DFT results

When the reaction O-H* + Ta(NtBu)(NEt2)3 → O-Ta(NtBu)(NEt2)2* + HNEt2 (first ligand exchange) on amorphous InGaZnO4 with 6.9 OH per nm² (1.16 nm² cell) is calculated with RPBE//r2SCAN+rVV10 (remark: r2SCAN+rVV10 missed its lab check on barriers; crowded by its periodic images; one patch of a glass that a learned potential made), the ΔE‡ (from the adsorbed state) is 0.84 eV, the ETS relative to separated reactants is 1.97 eV and the reverse barrier from the adsorbed products is 0.42 eV.
When an O atom (neighbours In at 2.06 Å (which has 4 O), In at 2.21 Å (4 O), In at 2.24 Å (5 O); 2.84 Å from the defect) at an O vacancy (charge 0; the missing O was bonded to 3 In; nearest metals In at 1.7 Å, In at 2.0 Å, In at 2.6 Å, In at 3.8 Å and In at 3.8 Å) in In₂O₃ with an amorphous structure is calculated with HSE06 ΔSCF on r2SCAN geometries (remark: not checked against measurements; a learned potential made the glass; it may ionize in a larger cell), the XPS chemical shift ΔEb of the O 1s level relative to its mean in the defect-free film is -0.19 eV.
When charge-compensated Gd/Ce co-doped polar orthorhombic HfO₂ (Pca2_1) with Gd on 12.5% and Ce on 6.25% of cation sites and vacancies on 3.12% of O sites (stress-free, Hf₂₆Gd₄Ce₂O₆₂ SQS supercell, one configuration) is calculated with r2SCAN+rVV10 (remark: the polar phase is strongly distorted), the average Bader charge per Gd atom is 2.20 e, the average Bader charge per Hf atom is 2.73 e, the average Bader charge per Ce atom is 2.40 e and the average Bader charge per O atom is -1.36 e.
We ran r2SCAN+rVV10 on a freestanding ZrO₂ membrane with (111) faces and 2 cation layers, derived from the polar oIII polymorph (Pca2_1) (46 Å² surface cell, each face with 4 O replaced at 2 F per O, polar along [001], faces identified by polarization as cut) (remark: not checked against measurements; the film left that phase as it relaxed, and what it became depends on the search; the phase may yet survive in DFT) and found that its effective coordination number in cation layer 1, counted from the positively polarized surface is 6.6 and its effective coordination number in cation layer 2, counted from the positively polarized surface is 6.3.
When CH₃CCHC(CH₂)O* → CH₂CCHC(CH₂)O* + H* on Mo(110) is calculated with RPBE//rev-vdW-DF2 (remark: not checked against measurements), the reaction energy at infinite separation of the adsorbed species is -0.09 eV.
When the reaction MoBr4* + SiCl3* → MoBr3* + SiBrCl3* on Mo/Si-terminated tetragonal MoSi2(110) is calculated with harmonic transition-state theory on rev-vdW-DF2 (remark: this method missed its lab check on barriers; close to its periodic image, so may depend on the cell's size; a much lower path may exist), the log10 of the forward rate coefficient in s⁻¹ per surface site at 200 °C, for unit coverages of the reactants is -2.9, the log10 of the forward rate coefficient in s⁻¹ per surface site at 300 °C, for unit coverages of the reactants is -0.2, the log10 of the forward rate coefficient in s⁻¹ per surface site at 400 °C, for unit coverages of the reactants is 1.7 and the log10 of the reverse rate constant in s⁻¹ at 300 °C, per site at unit coverages is 6.4.
We ran HSE on Sn_W in 2H-WS₂ and found that its dNN(Sn–S) at q = 0 is 2.49 Å, its displacement of Sn from the lattice site in charge state 0 is 0.07 Å, its dNN(Sn–S) at q = -1 is 2.49 Å, its displacement of Sn from the lattice site in charge state -1 is 0.07 Å, its dNN(Sn–S) at q = -2 is 2.49 Å and its displacement of Sn from the lattice site in charge state -2 is 0.03 Å.
We ran PW6B95-D3(BJ)//ωB97X-D3(BJ) on the precomplex for the vapor-phase conversion of WCl₅ and SiH(OSiH₃)₃ into W(Si(OSiH₃)₃)Cl₄ and HCl (doublet; second reactant: a molecular model of a hydride; surface modeled: silica) (remark: not checked against measurements; strong spin-orbit coupling is left out) and found that its enthalpy at 298 K with respect to the infinitely separated reactants is -59.4 kJ mol⁻¹.
We ran HSE06 on r2SCAN geometries on an O atom (bonded to 3 Ga; 2.50 Å from the defect) (the higher in coupling of 2 such) at interstitial H (charge -1; as H on metal; nearest metals Ga at 1.5 Å, Ga at 1.9 Å, Ga at 2.9 Å, Ga at 3.2 Å and Ga at 3.3 Å) in Ga₂O₃ with an amorphous structure (remark: such values missed their lab check; a learned potential made the glass; usually not the lowest form at this charge) and found that its ¹⁷O quadrupolar coupling constant C_Q is 6.45 MHz.
We ran B2GP-PLYP-D3(BJ)//ωB97X-D3(BJ) on gaseous MoCl3(PMe3)2⁺ (triplet, cation of: trichlorobis(trimethylphosphine)molybdenum) (remark: the singlet is spin-contaminated, so the true gap is probably about twice this) and found that its ΔE(triplet → singlet) excluding zero-point energy is 0.36 eV.
When Na occupying an interstitial site at a (111) extrinsic fault in Ge in Fd-3m, #227 (net charge +1, measured from its minimum-energy position in the bulk) is calculated with r2SCAN (VASP) (remark: not checked against measurements), the E_site at d = 0.4 Å from the fault center (next to 4 Ge) is -0.034 eV, the E_site at d = 3.3 Å from the fault center (next to 6 Ge) is -0.542 eV, the E_site at d = 6.2 Å from the fault center (next to 4 Ge) is -0.021 eV and the E_site at d = 10.3 Å from the fault center (next to 4 Ge) is 0.001 eV.
When the gas-phase dissociation Hf(SiH3)Cl3 → HfCl3 + SiH3 is calculated with PBE0-D3(BJ)//ωB97X-D3(BJ) (remark: not checked against measurements), the BDE at 0 K is 2.61 eV.